Simulation summary

crystal & symmetry & functional & result \\
\hline
La$_{2}$Cu & Pnma & DFT-r2SCAN & energy of formation -0.12 eV/atom \\
Pd9Al16 & Fm-3m & DFT-r2SCAN & least plasma energy over polarisations 5.89 eV; share of sunlight that a flat surface absorbs 22 %; plasmonic quality −ε1/ε2 at 633 nm 2.73; reflectance at 633 nm 85 %; transmittance of daylight through a film 10 nm thick 54 %; contrast of the reflectance between polarisations at 633 nm 0 points \\